Zr-doped wurtzite AlN with Zr on 12.5% of cation sites and charge-compensating vacancies on 4.17% of cation sites, zero stress, one Al40Zr6N48 special quasirandom structure (SQS)
functional: HSE06
longitudinal bulk acoustic wave velocity along the c axis, open circuit: 9.24 km/s

wurtzite AlN with Ca on 4.17% of the cation sites and O on 4.17% of the anion sites, stress-free, one quasi-random Al46Ca2N46O2 cell
functional: LDA
longitudinal bulk acoustic wave velocity along the c axis, open circuit: 10.54 km/s

w-AlN with 2.08% P on the anion sublattice, Al48PN47 periodic cell, no epitaxial constraint, relaxed lattice
functional: r2SCAN
longitudinal bulk acoustic wave velocity along the c axis, open circuit: 11.09 km/s

calcium- and vanadium-codoped wurtzite AlN, with 4.17% and 2.08% of cation sites occupied, respectively, zero stress, one Al45Ca2VN48 special quasirandom structure (SQS)
functional: PBEsol
longitudinal bulk acoustic wave velocity along the c axis, open circuit: 10.27 km/s

wurtzite GaN with Zn on 12.5% of the cation sites and Ti on 12.5% of the cation sites, stress-free, one quasi-random Ga36Zn6Ti6N48 cell
functional: HSE06
remark: not checked against measurements
longitudinal bulk acoustic wave velocity along the c axis, open circuit: 7.65 km/s

wurtzite GaN with B on 8.33% of the cation sites, stress-free, one quasi-random Ga44B4N48 cell
functional: PBEsol
remark: not checked against measurements
longitudinal bulk acoustic wave velocity along the c axis, open circuit: 8.14 km/s

magnesium- and titanium-codoped wurtzite AlN, with 16.7% and 16.7% of cation sites occupied, respectively, zero stress, one Al32Mg8Ti8N48 special quasirandom structure (SQS)
functional: r²SCAN+rVV10
longitudinal bulk acoustic wave velocity along the c axis, open circuit: 9.40 km/s

wurtzite Al0.67Sc0.33N with Gd on 8.33% of the cation sites, stress-free, one quasi-random Al28Sc16Gd4N48 cell
functional: PBEsol
longitudinal bulk acoustic wave velocity along the c axis, open circuit: 7.65 km/s

wurtzite GaN with La on 8.33% of the cation sites, (0001) film at +3% biaxial strain, one quasi-random Ga44La4N48 cell
functional: LDA
remark: not checked against measurements
longitudinal bulk acoustic wave velocity along the c axis, open circuit: 7.18 km/s

magnesium- and tantalum-codoped wurtzite AlN, with 25% and 12.5% of cation sites occupied, respectively, (0001) epitaxial film, +1% biaxial strain, alloy modeled by one Al30Mg12Ta6N48 SQS
functional: PBEsol
remark: not checked against measurements
longitudinal bulk acoustic wave velocity along the c axis, open circuit: 7.42 km/s

wurtzite AlN, stress-free
functional: r²SCAN+rVV10
longitudinal bulk acoustic wave velocity along the c axis, open circuit: 11.21 km/s

wurtzite Al0.75Sc0.25N doped with 16.7% Ga on the cation sites, (0001) epitaxial film, +1% biaxial strain, alloy modeled by one Al28Sc12Ga8N48 SQS
functional: LDA
remark: not checked against measurements
longitudinal bulk acoustic wave velocity along the c axis, open circuit: 8.44 km/s

La-doped wurtzite AlN (25% of cations replaced), dopants in full columns along [0001], Al36La12N48 periodic cell, no epitaxial constraint, relaxed lattice
functional: r2SCAN
longitudinal bulk acoustic wave velocity along the c axis, open circuit: 8.38 km/s

wurtzite AlN with Gd on 8.33% of the cation sites, (0001) film at 0% biaxial strain, one quasi-random Al44Gd4N48 cell
functional: r²SCAN+rVV10
remark: not checked against measurements
longitudinal bulk acoustic wave velocity along the c axis, open circuit: 9.61 km/s

wurtzite AlN with Ca on 8.33% of the cation sites and Si on 8.33% of the cation sites, (0001) film at 0% biaxial strain, one quasi-random Al40Ca4Si4N48 cell
functional: LDA
remark: not checked against measurements
longitudinal bulk acoustic wave velocity along the c axis, open circuit: 10.30 km/s

wurtzite AlN doped with 16.7% Gd on the cation sites, (0001) epitaxial film, +3% biaxial strain, alloy modeled by one Al40Gd8N48 SQS
functional: r²SCAN+rVV10
remark: not checked against measurements
longitudinal bulk acoustic wave velocity along the c axis, open circuit: 8.23 km/s